Relaxed structures from a DFT study of these cases, among others:
- the reaction 1/2 H2(g) → H(surface) on initially bare Ni(110), after adsorbing 1.5 H per nm²
- the reaction H(g) → H(surface) on initially bare Ni(110), after adsorbing 1.5 H per nm²
- the removal of one surface atom as Ni(g) on initially bare Ni(110), after adsorbing 1.5 H per nm²
- the removal of one surface atom as Ni(g) on bare Ni(110)
- the reaction 1/2 H2(g) → H(surface) on initially bare Ni(110), after adsorbing 2.9 H per nm²
- the reaction H(g) → H(surface) on initially bare Ni(110), after adsorbing 2.9 H per nm²
- the removal of one surface atom as Ni(g) on initially bare Ni(110), after adsorbing 2.9 H per nm²
- the reaction 1/2 H2(g) → H(surface) on initially bare Ni(110), after adsorbing 5.9 H per nm²

They can include metastable forms and reference structures, such as a clean host or a free molecule. Learned potentials proposed many of the starting structures, and made any amorphous part.

The starting surface (Ni64, net moment 49.6 μB), relaxed in r2SCAN+rVV10 with the first 24 atoms held:
64
Lattice="9.8011 0 0 0 6.9305 0 0 0 28" pbc="T T F"
Ni 1.225 1.733 2
Ni 3.675 1.733 2
Ni 6.126 1.733 2
Ni 8.576 1.733 2
Ni 1.225 5.198 2
Ni 3.675 5.198 2
Ni 6.126 5.198 2
Ni 8.576 5.198 2
Ni 0 0 3.225
Ni 2.45 0 3.225
Ni 4.901 0 3.225
Ni 7.351 0 3.225
Ni 0 3.465 3.225
Ni 2.45 3.465 3.225
Ni 4.901 3.465 3.225
Ni 7.351 3.465 3.225
Ni 1.225 1.733 4.45
Ni 3.675 1.733 4.45
Ni 6.126 1.733 4.45
Ni 8.576 1.733 4.45
Ni 1.225 5.198 4.45
Ni 3.675 5.198 4.45
Ni 6.126 5.198 4.45
Ni 8.576 5.198 4.45
Ni 0 3.468 5.694
Ni 2.451 3.467 5.694
Ni 4.901 3.467 5.694
Ni 7.351 3.467 5.694
Ni 0 6.928 5.688
Ni 2.45 6.928 5.688
Ni 4.901 6.928 5.688
Ni 7.351 6.927 5.688
Ni 1.224 1.719 6.889
Ni 3.676 1.719 6.89
Ni 6.126 1.719 6.89
Ni 8.576 1.719 6.891
Ni 1.226 5.208 6.903
Ni 3.675 5.208 6.903
Ni 6.125 5.207 6.903
Ni 8.576 5.208 6.902
Ni 0 3.462 8.104
Ni 2.45 3.461 8.104
Ni 4.901 3.461 8.105
Ni 7.351 3.462 8.103
Ni 0.001 -0.001 8.161
Ni 4.9 0 8.162
Ni 2.45 6.93 8.16
Ni 7.351 6.928 8.159
Ni 1.228 1.749 9.383
Ni 3.673 1.748 9.385
Ni 6.124 1.749 9.384
Ni 8.577 1.753 9.384
Ni 1.222 5.179 9.386
Ni 3.677 5.178 9.386
Ni 6.127 5.179 9.386
Ni 8.575 5.184 9.386
Ni -0.001 0.005 10.523
Ni 4.9 -0.001 10.523
Ni 7.351 0.004 10.519
Ni 0 3.462 10.515
Ni 2.45 3.462 10.513
Ni 4.901 3.462 10.515
Ni 7.351 3.461 10.512
Ni 2.45 6.927 10.518

The surface at one coverage (HNi64, net moment 48.6 μB), relaxed in r2SCAN+rVV10 with the first 24 atoms held:
65
Lattice="9.8011 0 0 0 6.9305 0 0 0 28" pbc="T T F"
Ni 1.225 1.733 2
Ni 3.675 1.733 2
Ni 6.126 1.733 2
Ni 8.576 1.733 2
Ni 1.225 5.198 2
Ni 3.675 5.198 2
Ni 6.126 5.198 2
Ni 8.576 5.198 2
Ni 0 0 3.225
Ni 2.45 0 3.225
Ni 4.901 0 3.225
Ni 7.351 0 3.225
Ni 0 3.465 3.225
Ni 2.45 3.465 3.225
Ni 4.901 3.465 3.225
Ni 7.351 3.465 3.225
Ni 1.225 1.733 4.45
Ni 3.675 1.733 4.45
Ni 6.126 1.733 4.45
Ni 8.576 1.733 4.45
Ni 1.225 5.198 4.45
Ni 3.675 5.198 4.45
Ni 6.126 5.198 4.45
Ni 8.576 5.198 4.45
Ni 0 3.467 5.691
Ni 2.451 3.469 5.688
Ni 4.9 3.469 5.688
Ni 7.351 3.467 5.691
Ni 2.449 6.927 5.687
Ni 4.902 6.927 5.687
Ni 7.352 6.928 5.689
Ni 9.799 6.928 5.689
Ni 1.224 1.733 6.89
Ni 3.675 1.736 6.885
Ni 6.127 1.733 6.89
Ni 8.576 1.735 6.906
Ni 1.224 5.202 6.9
Ni 3.675 5.201 6.902
Ni 6.126 5.202 6.9
Ni 8.576 5.201 6.899
Ni 0 0.013 8.142
Ni 2.452 0.007 8.133
Ni 4.898 0.007 8.133
Ni 7.351 0.013 8.142
Ni 0 3.457 8.134
Ni 2.449 3.459 8.133
Ni 4.902 3.459 8.133
Ni 7.35 3.457 8.134
Ni 1.236 1.727 9.378
Ni 3.675 1.728 9.385
Ni 6.114 1.727 9.378
Ni 8.576 1.719 9.448
Ni 1.231 5.188 9.365
Ni 3.675 5.192 9.371
Ni 6.12 5.188 9.365
Ni 8.576 5.198 9.352
Ni 0.018 3.504 10.511
Ni 2.454 3.47 10.488
Ni 4.897 3.47 10.488
Ni 7.333 3.504 10.511
Ni 0.014 6.886 10.491
Ni 2.453 6.918 10.488
Ni 4.898 6.918 10.488
Ni 7.337 6.886 10.491
H 8.576 2.453 11.003

The surface at one coverage (H2Ni64, net moment 48.2 μB), relaxed in r2SCAN+rVV10 with the first 24 atoms held:
66
Lattice="9.8011 0 0 0 6.9305 0 0 0 28" pbc="T T F"
Ni 1.225 1.733 2
Ni 3.675 1.733 2
Ni 6.126 1.733 2
Ni 8.576 1.733 2
Ni 1.225 5.198 2
Ni 3.675 5.198 2
Ni 6.126 5.198 2
Ni 8.576 5.198 2
Ni 0 0 3.225
Ni 2.45 0 3.225
Ni 4.901 0 3.225
Ni 7.351 0 3.225
Ni 0 3.465 3.225
Ni 2.45 3.465 3.225
Ni 4.901 3.465 3.225
Ni 7.351 3.465 3.225
Ni 1.225 1.733 4.45
Ni 3.675 1.733 4.45
Ni 6.126 1.733 4.45
Ni 8.576 1.733 4.45
Ni 1.225 5.198 4.45
Ni 3.675 5.198 4.45
Ni 6.126 5.198 4.45
Ni 8.576 5.198 4.45
Ni 0 0.004 5.689
Ni 2.447 0.002 5.688
Ni 4.901 0.003 5.686
Ni 7.354 0.005 5.688
Ni 0 3.463 5.696
Ni 2.452 3.463 5.689
Ni 4.901 3.462 5.686
Ni 7.349 3.461 5.689
Ni 1.224 1.731 6.901
Ni 3.675 1.731 6.896
Ni 6.128 1.73 6.902
Ni 8.576 1.733 6.919
Ni 1.225 5.199 6.904
Ni 3.674 5.2 6.888
Ni 6.126 5.199 6.883
Ni 8.577 5.201 6.887
Ni 7.351 0.004 8.141
Ni 0 3.467 8.132
Ni 2.451 3.47 8.128
Ni 4.9 3.467 8.128
Ni 7.35 3.466 8.13
Ni 0 6.928 8.145
Ni 2.451 6.923 8.14
Ni 4.901 6.929 8.129
Ni 1.236 1.729 9.358
Ni 3.679 1.737 9.373
Ni 6.112 1.731 9.37
Ni 8.572 1.729 9.429
Ni 1.229 5.202 9.422
Ni 3.689 5.2 9.364
Ni 6.121 5.195 9.367
Ni 8.565 5.201 9.352
Ni 0 -0.001 10.491
Ni 2.467 0.031 10.491
Ni 4.9 -0.001 10.485
Ni 2.474 3.433 10.503
Ni 0.001 3.467 10.547
Ni 4.9 3.467 10.48
Ni 7.327 3.502 10.503
Ni 7.334 6.898 10.491
H 8.566 2.428 10.978
H 1.236 4.505 10.98

The surface at one coverage (H4Ni64, net moment 47.8 μB), relaxed in r2SCAN+rVV10 with the first 24 atoms held:
68
Lattice="9.8011 0 0 0 6.9305 0 0 0 28" pbc="T T F"
Ni 1.225 1.733 2
Ni 3.675 1.733 2
Ni 6.126 1.733 2
Ni 8.576 1.733 2
Ni 1.225 5.198 2
Ni 3.675 5.198 2
Ni 6.126 5.198 2
Ni 8.576 5.198 2
Ni 0 0 3.225
Ni 2.45 0 3.225
Ni 4.901 0 3.225
Ni 7.351 0 3.225
Ni 0 3.465 3.225
Ni 2.45 3.465 3.225
Ni 4.901 3.465 3.225
Ni 7.351 3.465 3.225
Ni 1.225 1.733 4.45
Ni 3.675 1.733 4.45
Ni 6.126 1.733 4.45
Ni 8.576 1.733 4.45
Ni 1.225 5.198 4.45
Ni 3.675 5.198 4.45
Ni 6.126 5.198 4.45
Ni 8.576 5.198 4.45
Ni 0 0.002 5.694
Ni 2.45 0.002 5.694
Ni 4.901 0.002 5.694
Ni 7.351 0.002 5.694
Ni 0 3.462 5.688
Ni 2.451 3.462 5.688
Ni 4.9 3.462 5.688
Ni 7.351 3.462 5.688
Ni 1.225 1.737 6.916
Ni 3.676 1.739 6.905
Ni 6.126 1.737 6.916
Ni 8.576 1.739 6.905
Ni 1.225 5.19 6.891
Ni 3.676 5.191 6.902
Ni 6.126 5.19 6.891
Ni 8.576 5.191 6.902
Ni 0 6.928 8.121
Ni 2.45 6.928 8.122
Ni 4.901 6.928 8.121
Ni 7.351 6.928 8.121
Ni 0 3.467 8.151
Ni 2.45 3.467 8.151
Ni 4.901 3.467 8.151
Ni 7.351 3.467 8.151
Ni 1.225 1.73 9.418
Ni 3.675 1.734 9.357
Ni 6.125 1.731 9.418
Ni 8.576 1.733 9.357
Ni 1.225 5.196 9.351
Ni 3.675 5.199 9.411
Ni 6.125 5.196 9.351
Ni 8.575 5.199 9.411
Ni -0.001 3.466 10.497
Ni 2.449 3.466 10.497
Ni 4.9 3.466 10.497
Ni 7.35 3.466 10.497
Ni 2.45 6.927 10.54
Ni 4.899 6.928 10.539
Ni 7.351 6.928 10.539
Ni 9.8 6.927 10.539
H 1.225 1.043 10.98
H 6.126 1.043 10.98
H 3.675 5.882 10.981
H 8.576 5.882 10.981

The surface at one coverage (H6Ni64, net moment 47.6 μB), relaxed in r2SCAN+rVV10 with the first 24 atoms held:
70
Lattice="9.8011 0 0 0 6.9305 0 0 0 28" pbc="T T F"
Ni 1.225 1.733 2
Ni 3.675 1.733 2
Ni 6.126 1.733 2
Ni 8.576 1.733 2
Ni 1.225 5.198 2
Ni 3.675 5.198 2
Ni 6.126 5.198 2
Ni 8.576 5.198 2
Ni 0 0 3.225
Ni 2.45 0 3.225
Ni 4.901 0 3.225
Ni 7.351 0 3.225
Ni 0 3.465 3.225
Ni 2.45 3.465 3.225
Ni 4.901 3.465 3.225
Ni 7.351 3.465 3.225
Ni 1.225 1.733 4.45
Ni 3.675 1.733 4.45
Ni 6.126 1.733 4.45
Ni 8.576 1.733 4.45
Ni 1.225 5.198 4.45
Ni 3.675 5.198 4.45
Ni 6.126 5.198 4.45
Ni 8.576 5.198 4.45
Ni 2.446 0.001 5.692
Ni 4.904 0.001 5.692
Ni 0.002 3.468 5.692
Ni 2.453 3.466 5.688
Ni 4.897 3.466 5.688
Ni 7.348 3.468 5.692
Ni 7.353 6.927 5.688
Ni 9.799 6.927 5.688
Ni 1.226 1.737 6.902
Ni 3.675 1.734 6.904
Ni 6.125 1.737 6.902
Ni 8.576 1.736 6.884
Ni 1.225 5.204 6.912
Ni 3.675 5.202 6.894
Ni 6.126 5.204 6.912
Ni 8.576 5.198 6.914
Ni 2.449 0.006 8.126
Ni 4.902 0.006 8.126
Ni 7.353 0 8.133
Ni 9.799 0 8.133
Ni 0.002 3.469 8.126
Ni 2.452 3.463 8.132
Ni 4.899 3.463 8.132
Ni 7.349 3.469 8.126
Ni 8.576 1.717 9.334
Ni 3.675 5.181 9.34
Ni 1.216 1.728 9.39
Ni 3.675 1.717 9.386
Ni 6.135 1.728 9.39
Ni 1.235 5.191 9.397
Ni 6.116 5.191 9.397
Ni 8.576 5.181 9.392
Ni 7.369 0.028 10.5
Ni 9.783 0.028 10.5
Ni 7.361 3.425 10.547
Ni 9.791 3.425 10.547
Ni 2.468 3.488 10.502
Ni 4.883 3.488 10.502
Ni 2.461 6.895 10.546
Ni 4.889 6.895 10.546
H 3.675 1.032 10.959
H 1.229 2.432 10.989
H 6.121 2.432 10.989
H 8.576 4.493 10.957
H 1.221 5.901 10.987
H 6.13 5.9 10.986

The surface at one coverage (H8Ni64, net moment 47 μB), relaxed in r2SCAN+rVV10 with the first 24 atoms held:
72
Lattice="9.8011 0 0 0 6.9305 0 0 0 28" pbc="T T F"
Ni 1.225 1.733 2
Ni 3.675 1.733 2
Ni 6.126 1.733 2
Ni 8.576 1.733 2
Ni 1.225 5.198 2
Ni 3.675 5.198 2
Ni 6.126 5.198 2
Ni 8.576 5.198 2
Ni 0 0 3.225
Ni 2.45 0 3.225
Ni 4.901 0 3.225
Ni 7.351 0 3.225
Ni 0 3.465 3.225
Ni 2.45 3.465 3.225
Ni 4.901 3.465 3.225
Ni 7.351 3.465 3.225
Ni 1.225 1.733 4.45
Ni 3.675 1.733 4.45
Ni 6.126 1.733 4.45
Ni 8.576 1.733 4.45
Ni 1.225 5.198 4.45
Ni 3.675 5.198 4.45
Ni 6.126 5.198 4.45
Ni 8.576 5.198 4.45
Ni 0 0.001 5.693
Ni 2.452 0.001 5.693
Ni 4.9 0.001 5.693
Ni 7.352 0.001 5.693
Ni 0.001 3.464 5.693
Ni 2.45 3.465 5.693
Ni 4.902 3.465 5.693
Ni 7.351 3.464 5.693
Ni 1.226 1.735 6.914
Ni 3.676 1.731 6.913
Ni 6.127 1.735 6.914
Ni 8.577 1.731 6.914
Ni 1.226 5.199 6.905
Ni 3.676 5.197 6.905
Ni 6.127 5.199 6.905
Ni 8.577 5.197 6.905
Ni 0.001 0 8.131
Ni 2.45 0.001 8.131
Ni 4.901 0 8.131
Ni 7.351 0 8.131
Ni 0 3.466 8.131
Ni 2.451 3.466 8.131
Ni 4.901 3.466 8.131
Ni 7.352 3.466 8.131
Ni 1.225 1.739 9.383
Ni 3.675 1.728 9.383
Ni 6.126 1.739 9.383
Ni 8.576 1.729 9.383
Ni 1.225 5.204 9.375
Ni 3.675 5.194 9.375
Ni 6.126 5.204 9.375
Ni 8.576 5.193 9.375
Ni -0.001 3.47 10.545
Ni 2.451 3.47 10.545
Ni 4.9 3.47 10.545
Ni 7.351 3.47 10.545
Ni 0 6.928 10.544
Ni 2.45 6.928 10.545
Ni 4.901 6.928 10.545
Ni 7.351 6.928 10.545
H 3.676 1.047 10.959
H 8.576 1.047 10.959
H 1.225 2.421 10.959
H 6.126 2.421 10.959
H 3.676 4.518 10.96
H 8.576 4.518 10.96
H 1.225 5.881 10.96
H 6.126 5.881 10.961

The surface at one coverage (H12Ni64, net moment 45.2 μB), relaxed in r2SCAN+rVV10 with the first 24 atoms held:
76
Lattice="9.8011 0 0 0 6.9305 0 0 0 28" pbc="T T F"
Ni 1.225 1.733 2
Ni 3.675 1.733 2
Ni 6.126 1.733 2
Ni 8.576 1.733 2
Ni 1.225 5.198 2
Ni 3.675 5.198 2
Ni 6.126 5.198 2
Ni 8.576 5.198 2
Ni 0 0 3.225
Ni 2.45 0 3.225
Ni 4.901 0 3.225
Ni 7.351 0 3.225
Ni 0 3.465 3.225
Ni 2.45 3.465 3.225
Ni 4.901 3.465 3.225
Ni 7.351 3.465 3.225
Ni 1.225 1.733 4.45
Ni 3.675 1.733 4.45
Ni 6.126 1.733 4.45
Ni 8.576 1.733 4.45
Ni 1.225 5.198 4.45
Ni 3.675 5.198 4.45
Ni 6.126 5.198 4.45
Ni 8.576 5.198 4.45
Ni 0 0.001 5.69
Ni 2.45 0.001 5.69
Ni 4.901 0.001 5.69
Ni 7.351 0.001 5.69
Ni 0 3.464 5.684
Ni 2.45 3.464 5.684
Ni 4.901 3.464 5.684
Ni 7.351 3.464 5.684
Ni 1.225 1.736 6.905
Ni 3.675 1.736 6.905
Ni 6.126 1.736 6.905
Ni 8.576 1.736 6.905
Ni 1.225 5.196 6.909
Ni 3.675 5.196 6.909
Ni 6.126 5.196 6.909
Ni 8.576 5.196 6.909
Ni 0 0.003 8.118
Ni 2.45 0.003 8.118
Ni 4.901 0.003 8.118
Ni 7.351 0.003 8.118
Ni 0 3.464 8.129
Ni 2.45 3.463 8.129
Ni 4.901 3.463 8.129
Ni 7.351 3.464 8.129
Ni 1.225 1.761 9.372
Ni 3.675 1.761 9.373
Ni 6.125 1.761 9.372
Ni 8.576 1.761 9.372
Ni 1.225 5.169 9.366
Ni 3.675 5.168 9.365
Ni 6.126 5.169 9.366
Ni 8.576 5.169 9.366
Ni 0 3.473 10.6
Ni 2.45 3.473 10.6
Ni 4.901 3.473 10.6
Ni 7.351 3.472 10.6
Ni 0 6.926 10.593
Ni 2.45 6.924 10.593
Ni 4.901 6.924 10.593
Ni 7.351 6.926 10.593
H 1.226 1.039 10.946
H 3.675 1.039 10.946
H 6.125 1.039 10.946
H 8.576 1.04 10.946
H 1.225 5.874 10.941
H 3.675 5.873 10.941
H 6.126 5.874 10.941
H 8.576 5.875 10.941
H 1.225 3.441 11.635
H 3.675 3.449 11.636
H 6.126 3.442 11.635
H 8.576 3.434 11.635

The surface at one coverage (H12Ni64, net moment 45.4 μB), relaxed in r2SCAN+rVV10 with the first 24 atoms held:
76
Lattice="9.8011 0 0 0 6.9305 0 0 0 28" pbc="T T F"
Ni 1.225 1.733 2
Ni 3.675 1.733 2
Ni 6.126 1.733 2
Ni 8.576 1.733 2
Ni 1.225 5.198 2
Ni 3.675 5.198 2
Ni 6.126 5.198 2
Ni 8.576 5.198 2
Ni 0 0 3.225
Ni 2.45 0 3.225
Ni 4.901 0 3.225
Ni 7.351 0 3.225
Ni 0 3.465 3.225
Ni 2.45 3.465 3.225
Ni 4.901 3.465 3.225
Ni 7.351 3.465 3.225
Ni 1.225 1.733 4.45
Ni 3.675 1.733 4.45
Ni 6.126 1.733 4.45
Ni 8.576 1.733 4.45
Ni 1.225 5.198 4.45
Ni 3.675 5.198 4.45
Ni 6.126 5.198 4.45
Ni 8.576 5.198 4.45
Ni 0 0.004 5.693
Ni 2.45 0.004 5.693
Ni 4.901 0.004 5.693
Ni 7.351 0.004 5.693
Ni 0 3.464 5.688
Ni 2.45 3.464 5.687
Ni 4.901 3.464 5.687
Ni 7.351 3.464 5.687
Ni 1.225 1.733 6.917
Ni 3.675 1.733 6.917
Ni 6.126 1.733 6.917
Ni 8.576 1.733 6.917
Ni 1.225 5.196 6.886
Ni 3.675 5.195 6.886
Ni 6.126 5.195 6.886
Ni 8.576 5.196 6.886
Ni 0 0.061 8.144
Ni 2.45 0.061 8.144
Ni 4.901 0.061 8.144
Ni 7.351 0.061 8.144
Ni 0 3.405 8.138
Ni 2.45 3.405 8.137
Ni 4.901 3.405 8.137
Ni 7.351 3.405 8.137
Ni 1.225 5.205 9.222
Ni 3.676 5.205 9.222
Ni 6.125 5.205 9.222
Ni 8.576 5.205 9.222
Ni 1.225 1.758 9.559
Ni 3.675 1.759 9.559
Ni 6.126 1.759 9.559
Ni 8.576 1.758 9.559
Ni 0 6.73 10.552
Ni 2.45 6.732 10.551
Ni 4.901 6.732 10.551
Ni 7.351 6.731 10.552
Ni 0 3.716 10.652
Ni 2.45 3.716 10.652
Ni 4.901 3.716 10.652
Ni 7.351 3.716 10.652
H 1.225 4.861 10.936
H 3.675 4.861 10.936
H 6.126 4.861 10.936
H 8.576 4.861 10.935
H 1.225 2.727 11.072
H 3.675 2.727 11.073
H 6.126 2.727 11.073
H 8.576 2.727 11.072
H 1.225 0.653 11.167
H 3.675 0.657 11.164
H 6.126 0.656 11.165
H 8.576 0.652 11.168

The surface at one coverage (H16Ni64, net moment 41.6 μB), relaxed in r2SCAN+rVV10 with the first 24 atoms held:
80
Lattice="9.8011 0 0 0 6.9305 0 0 0 28" pbc="T T F"
Ni 1.225 1.733 2
Ni 3.675 1.733 2
Ni 6.126 1.733 2
Ni 8.576 1.733 2
Ni 1.225 5.198 2
Ni 3.675 5.198 2
Ni 6.126 5.198 2
Ni 8.576 5.198 2
Ni 0 0 3.225
Ni 2.45 0 3.225
Ni 4.901 0 3.225
Ni 7.351 0 3.225
Ni 0 3.465 3.225
Ni 2.45 3.465 3.225
Ni 4.901 3.465 3.225
Ni 7.351 3.465 3.225
Ni 1.225 1.733 4.45
Ni 3.675 1.733 4.45
Ni 6.126 1.733 4.45
Ni 8.576 1.733 4.45
Ni 1.225 5.198 4.45
Ni 3.675 5.198 4.45
Ni 6.126 5.198 4.45
Ni 8.576 5.198 4.45
Ni 0 3.467 5.681
Ni 2.451 3.467 5.681
Ni 4.901 3.467 5.681
Ni 7.351 3.467 5.681
Ni 0 6.929 5.681
Ni 2.451 6.929 5.681
Ni 4.901 6.929 5.681
Ni 7.351 6.929 5.681
Ni 1.226 1.733 6.903
Ni 3.676 1.733 6.903
Ni 6.127 1.733 6.903
Ni 8.577 1.733 6.903
Ni 1.226 5.198 6.913
Ni 3.676 5.198 6.913
Ni 6.127 5.198 6.913
Ni 8.577 5.198 6.913
Ni 0.001 0.001 8.122
Ni 2.451 0.001 8.122
Ni 4.902 0.001 8.123
Ni 7.352 0.001 8.123
Ni 0.001 3.465 8.123
Ni 2.451 3.465 8.123
Ni 4.902 3.465 8.123
Ni 7.352 3.465 8.123
Ni 1.227 1.733 9.374
Ni 3.677 1.733 9.374
Ni 6.127 1.733 9.374
Ni 8.578 1.733 9.374
Ni 1.227 5.198 9.381
Ni 3.677 5.198 9.381
Ni 6.127 5.198 9.381
Ni 8.578 5.198 9.381
Ni 0.002 0.003 10.637
Ni 2.452 0.003 10.637
Ni 4.902 0.003 10.637
Ni 7.353 0.003 10.637
H 0.002 1.733 10.615
H 2.452 1.732 10.615
H 4.902 1.732 10.615
H 7.352 1.732 10.616
Ni 0.002 3.464 10.637
Ni 2.452 3.464 10.637
Ni 4.902 3.464 10.637
Ni 7.353 3.464 10.637
H 0.002 5.198 10.616
H 2.452 5.198 10.616
H 4.902 5.198 10.617
H 7.353 5.197 10.616
H 1.227 0.007 11.66
H 3.678 0.007 11.66
H 6.128 0.008 11.66
H 8.578 0.007 11.66
H 1.227 3.459 11.66
H 3.678 3.459 11.66
H 6.128 3.459 11.66
H 8.578 3.459 11.66
